Calculations on L12 In3Tm(111) surface (5.3 Å thick film) with DFT-PBEsol yield a net magnetization of 0.32 μB/atom.

Calculations on TaHfSe2Te2 in P2/m with r²SCAN+D3(BJ) yield a cell parameter a of 6.428 angstrom, a lattice constant b of 3.696 angstrom, a lattice parameter c of 6.612 angstrom, a ρ_calc of 8.176 g/cm³, an average nearest-neighbor distance of 2.683 angstrom and an angle β between the conventional lattice vectors a and c of 92.91 °.

With DFT-HSE06, we obtain for HgPdTl2Cl6(100) surface in C2/m (10.3 Å thick film) a calculated E_gap of 3.05 eV.

Calculations on Sr substituting for La (site 1 of 2) in La6NO5 in C2/m (1 in 18) with DFT-PBEsol yield a DOS within ~0.4 eV of EF of 0.405 states/eV per atom.

With DFT-HSE06, we obtain for the (100) surface of Sr2PtZn in P21/m (17.3 Å film) a DOS within ~0.2 eV of EF of 0.432 states/eV per atom.

Calculations on SnAu8Ca2 in P-1 with DFT-PBEsol yield a DOS within ~0.4 eV of EF of 0.344 states/eV per atom.

Calculations on Al6Rh2Co3Pt in Amm2 with PET-OMat-S (machine-learned potential) yield a Hill shear modulus of 54.20 GPa, a Hill-averaged Young's modulus of 147.5 GPa, a largest normal-mode wavenumber at the simulation cell's Brillouin-zone center of 383.9 1/cm, a mixing enthalpy with respect to Cmmm PtCo5Al6 and Cmmm PtRh5Al6 of 12.19 meV atom⁻¹, a Poisson's ratio (Voigt–Reuss–Hill average) of 0.360 and a polycrystalline P-wave velocity of 5.582 km/s.

With SG4, we obtain for In2Mg(10-10) surface in P-62m (9.7 Å thick film) a workfunction of 3.60 eV.

With DFT-HSE06, we obtain for a neutral V_Y center (next to 3 S and 3 Te) in Y3Te2S2 in P-1 (35 atoms per supercell) a DOS within ~0.4 eV of EF of 0.149 states/eV per atom.

With HSE03, we obtain for FeLa3C3(110) surface in Cmcm (13.4 Å thick film) (remark: doubtful: it includes the strain energy of another functional's geometry) an E_surf of 1.59 J m-2.

With vdW-DF2, we obtain for a neutral Zn-on-Sn antisite (site 2 of 2) in Cd3ZnSn2O8 in Pm (28-atom cell, from the pure elements) (remark: doubtful: it includes the strain energy of another functional's geometry) an E_f of 3.10 eV.

With DFT-r2SCAN, we obtain for a Zn_Si center in β-cristobalite SiO2 in I-42d (1 out of 8) a total magnetization of the cell of 2 Bohr magnetons and a largest local magnetic moment (spin contribution) of 0.347 Bohr magnetons.

Calculations on Ga3In3PSb5 in Cm with DFT-HSE06 yield a calculated widest band gap in the vicinity of the Fermi level of 0.468 eV and a calculated HOMO-LUMO energy gap ΔEHL of 0.468 eV.

With HSE12, we obtain for the (100) surface of CdZn4SSe4 in I-4m2 (8.0 Å film) a calculated Eg^dir of 2.927 eV.

Calculations on MnTlCl3(010) surface in Pnma (5.6 Å thick film) with DFT-r2SCAN yield a largest local magnetic moment (spin contribution) of 4.386 Bohr magnetons.

Calculations on a Cu_Hf center in Hf2S in P63/mmc (1 out of 16) with DFT-r2SCAN yield a cell parameter a of 3.365 angstrom, a lattice parameter c of 11.77 angstrom, a ⟨dNN⟩ (dopant site, 3-fold coordination) of 2.735 angstrom and a per-atom volume change ΔV/V0 of -0.711 %.

With DFT (LDA), we obtain for a neutral As_i center in Al8P7As in Amm2 (32-atom host supercell, chemical potentials taken from the elemental phases) (remark: doubtful: it includes the strain energy of another functional's geometry) an E_f of 3.26 eV.

Calculations on Zn2HfSc(110) surface in Fm-3m (4.6 Å thick film) with DFT-r2SCAN yield an average nearest-neighbor distance of 2.716 angstrom, a z_max − z_min of the slab's atomic positions of 3.191 angstrom and a closest atom–atom distance of 2.553 angstrom.

Calculations on a Cd_Hf center in tetragonal HfSrO3 (1 out of 6) with DFT-HSE06 yield a calculated widest band gap in the vicinity of the Fermi level of 4.513 eV, a calculated HOMO-LUMO energy gap ΔEHL of 0.000 eV, a total magnetization of the cell of 2 Bohr magnetons and a largest local magnetic moment (spin contribution) of 0.351 Bohr magnetons. In the lab, undoped HfSrO3 (cubic perovskite, Pm-3m) shows a band gap of 6.1 eV.

Calculations on HfMo2S6 in P-31m with r²SCAN+D3(BJ) yield a heat of formation of -1.06 eV/atom.

With DFT-r2SCAN, we obtain for Pd2LaCaAs2(11-20) surface in P-3m1 (4.3 Å thick film) a workfunction of 4.04 eV.

Calculations on Cr substituting for Ge in Ni2Ge in P63/mmc (8.33% Cr) with DFT-HSE06 (remark: doubtful: the cell isn't fully relaxed) yield a DOS within ~0.4 eV of EF of 0.311 states/eV per atom, a DOS spin polarization near EF of -5.52 %, a total magnetization of the cell of 12.2 Bohr magnetons and a largest local magnetic moment (spin contribution) of 3.567 Bohr magnetons.

Calculations on a Ba_Rb center (10-fold site) in CoRb5TeO2 in P4/mmm (1 out of 20) with DFT-HSE06 (remark: doubtful) yield a calculated widest band gap in the vicinity of the Fermi level of 1.386 eV and a total magnetization of the cell of 9 Bohr magnetons.

With GAM, we obtain for PtTi2ScN in I4/mcm a DOS within ~0.2 eV of EF of 0.509 states/eV per atom.